Fe3CdAlB3 (space group Cmcm)
functional: r2SCAN meta-GGA
ΔEf: -0.20 eV atom⁻¹

BaSr6O2(O2)5 (space group C2/m)
functional: r2SCAN meta-GGA
ΔEf: -2.25 eV atom⁻¹

LaNiAl2 (space group Cmcm)
functional: r2SCAN meta-GGA
ΔEf: -0.61 eV atom⁻¹

ZrK₂TeO₆ (space group Fm3̄m)
functional: r2SCAN meta-GGA
ΔEf: -2.29 eV atom⁻¹

HfTeO₄ (space group Pca2₁)
functional: r2SCAN+rVV10
ΔEf: -2.45 eV atom⁻¹

NiLa₄N (space group Cmc2₁)
functional: r2SCAN meta-GGA
ΔEf: -0.56 eV atom⁻¹

rhodplumsite (Pb₂Rh₃S₂)
functional: DFT (PBE)
ΔEf: -0.37 eV atom⁻¹

CuCoHf₂ (space group Fm3̄m)
functional: r2SCAN meta-GGA
ΔEf: -0.24 eV atom⁻¹

NiEr₂Te₂ (space group P4̄m2)
functional: r2SCAN meta-GGA
ΔEf: -1.06 eV atom⁻¹

PbSi₂O₆ (space group P4₂/mnm)
functional: r2SCAN+rVV10
ΔEf: -2.14 eV atom⁻¹

Re₃W₃Hf₂Y (space group P3̄m1)
functional: r2SCAN meta-GGA
ΔEf: -0.23 eV atom⁻¹

Zn₃Tl₂O₄ (space group C2/c)
functional: r2SCAN+rVV10
ΔEf: -1.24 eV atom⁻¹

ZnCuS₂ (space group P4̄m2)
functional: r2SCAN meta-GGA
ΔEf: -0.60 eV atom⁻¹

In(HCO2)2(OH) (space group I-42d)
functional: r2SCAN meta-GGA
ΔEf: -1.15 eV atom⁻¹

Ta₃S₂ (space group P2₁)
functional: r2SCAN meta-GGA
ΔEf: -0.85 eV atom⁻¹

TiLuKO₄ (space group Pnma)
functional: r2SCAN meta-GGA
ΔEf: -3.20 eV atom⁻¹